Calculated properties

Within HSE06+rVV10 on r2SCAN+rVV10 geometries, one Ni atom on free-standing pristine monolayer GaS (remark: not checked against measurements; a trap on the path costs more to leave) is found to have an energy barrier for passing through the monolayer from the landing site of 0.78 eV.

Within rev-vdW-DF2 on r2SCAN+rVV10 geometries, one Ru atom on free-standing monolayer 1H-WS2 with O in place of one S of the upper face (remark: not checked against measurements; assumes that the spin changes freely) is found to have an energy barrier for penetration through the sheet from above, measured from the landing site of 3.22 eV and a penetration barrier from below, relative to the landing site of 3.62 eV.

Within RPBE on r2SCAN+rVV10 geometries, one Cs atom on substrate-free graphene with a hexagonal six-atom vacancy whose 6 undercoordinated edge atoms are exchanged for N (remark: not checked against measurements; leaving the opening costs more) is found to have an energy barrier for passing through the monolayer from the landing site of 0.77 eV.

Within HSE06+rVV10 on r2SCAN+rVV10 geometries, one Ni atom on free-standing monolayer 1T-TiS2 with two S vacancies, one in each face and as close as they can be (remark: not checked against measurements; the empty opening is metastable; a trap on the path costs more to leave) is found to have an energy barrier for passing through the monolayer from the landing site of 0.70 eV.

one Cr atom on free-standing pristine graphene sheet under 6% biaxial tension was studied in HSE06+rVV10 on r2SCAN+rVV10 geometries (remark: not checked against measurements; assumes that the spin changes freely), where its energy barrier for passing through the monolayer from the landing site equals 3.47 eV.

a single bromine atom on a perfect, unsupported monolayer of hexagonal BN was studied in r2SCAN+rVV10 (remark: r2SCAN+rVV10 missed the one such barrier measured; bonds of the sheet break open; the atom probably desorbs more easily than it passes), where its energy barrier for passing through the sheet from the landing site equals 10.59 eV.

Within r2SCAN+rVV10, a single Ag atom on freestanding graphene containing a 21.8° tilt grain boundary composed of 5-7 rings (remark: not checked against measurements) is found to have an energy barrier for passing through the monolayer from the landing site of 7.70 eV.

single Pb atom on free-standing graphene with a C monovacancy whose 3 edge atoms are substituted by N was studied in rev-vdW-DF2 on r2SCAN+rVV10 geometries (remark: not checked against measurements), where its energy barrier for passing through the monolayer from the landing site equals 6.02 eV.

single Fe adatom on a free-standing h-BN monolayer containing a single N vacancy was studied in HSE06+rVV10 on r2SCAN+rVV10 geometries (remark: not checked against measurements; leaving the opening costs more), where its energy barrier for penetration through the sheet from above, measured from the landing site equals 3.35 eV and its penetration barrier from below, relative to the landing site equals 3.35 eV.

a single Na adatom on suspended graphene with one C vacancy, biaxially stretched by 6% was studied in RPBE on r2SCAN+rVV10 geometries (remark: not checked against measurements; the saddle is unconfirmed; assumes that the spin changes freely), where its energy barrier for passing through the monolayer from the landing site equals 3.40 eV.

Within RPBE on r2SCAN+rVV10 geometries, one Ta atom on free-standing monolayer h-BN with a four-atom hole (one N and its three neighbours) whose 6 rim atoms each carry one H (remark: not checked against measurements) is found to have an energy barrier for passing through the monolayer from the landing site of 0.77 eV.

single Pd atom on freestanding 1T-HfSe₂ monolayer with two Se vacancies at nearest sites on opposite faces was studied in rev-vdW-DF2 on r2SCAN+rVV10 geometries (remark: not checked against measurements; the empty opening is metastable; leaving the opening costs more), where its energy barrier for passing through the monolayer from the landing site equals 0.90 eV.

Within rev-vdW-DF2 on r2SCAN+rVV10 geometries, one Ag atom on free-standing monolayer 1T-TiS2 with one S vacancy in the upper face (remark: not checked against measurements; assumes that the spin changes freely) is found to have an energy barrier for penetration through the sheet from above, measured from the landing site of 2.29 eV and a penetration barrier from below, relative to the landing site of 1.81 eV.

Within HSE06+rVV10 on r2SCAN+rVV10 geometries, single Ga adatom on a free-standing pristine 1T-PtS₂ monolayer (remark: not checked against measurements; a trap on the path costs more to leave) is found to have an energy barrier for passing through the monolayer from the landing site of 2.39 eV.

single Cs atom on freestanding monolayer h-BN with a tetravacancy (one B and its three nearest neighbours missing) was studied in r2SCAN+rVV10 (remark: not checked against measurements), where its energy barrier for passing through the monolayer from the landing site equals 6.89 eV.

one Ru atom on free-standing monolayer 1T-PtSe2 with one Se vacancy in the upper face was studied in HSE06+rVV10 on r2SCAN+rVV10 geometries (remark: not checked against measurements; the top is a crossing of two electronic states), where its energy barrier for penetration through the sheet from above, measured from the landing site equals 3.01 eV and its penetration barrier from below, relative to the landing site equals 0.15 eV.